Computed values

Task: estimate the r2SCAN+U+rVV10 shifted to the HSE06 gap result for Rb2FeSnCl6 (space group Immm).
Answer: refractive index at 589 nm (along a) 1.98, refractive index at 589 nm (along b) 1.97 and refractive index at 589 nm (along c) 1.96

Q: What does r2SCAN+rVV10 shifted to the HSE06 gap give for C28H28CoN2O6 (space group P-1)?
A: The refractive index at 589 nm (at 28° from b) is 1.59, the refractive index at 589 nm (nearly perpendicular to the bc plane) is 1.90 and the refractive index at 589 nm (at 20° from c) is 2.09.

Q: What does r2SCAN+rVV10 shifted to the HSE06 gap give for C33H33Fe3MoO3P3 (space group R3)?
A: The refractive index at 589 nm (across c) is 1.91 and the refractive index at 589 nm (along c) is 2.02.

Task: estimate the r2SCAN shifted to the HSE06 gap result for Li3NdEr2Se6 (space group C2/m).
Answer: refractive index at 589 nm (perpendicular to the ab plane) 2.54, refractive index at 589 nm (along a) 2.70 and refractive index at 589 nm (along b) 2.70

Task: estimate the r2SCAN+rVV10 shifted to the HSE06 gap result for Rb2SCl4 (space group I4/mmm).
Answer: refractive index at 589 nm (across c) 2.05 and refractive index at 589 nm (along c) 1.57

Task: estimate the r2SCAN+rVV10 shifted to the HSE06 gap result for Fr3Ca2Cl7 (space group I4/mmm).
Answer: refractive index at 589 nm (across c) 1.68 and refractive index at 589 nm (along c) 1.69

Task: estimate the r2SCAN+rVV10 shifted to the HSE06 gap result for Cs3NaPt2(CN)8·3H2O (space group C2/c).
Answer: refractive index at 589 nm (along b) 1.78, refractive index at 589 nm (nearly perpendicular to the ab plane) 1.82 and refractive index at 589 nm (at 9° from a) 1.85

Task: estimate the r2SCAN+rVV10 shifted to the HSE06 gap result for Tl3CrSb2Se6 (space group C2/m).
Answer: refractive index at 589 nm (at 41° from c) 4.85, refractive index at 589 nm (along b) 5.02 and refractive index at 589 nm (at 24° from a) 5.21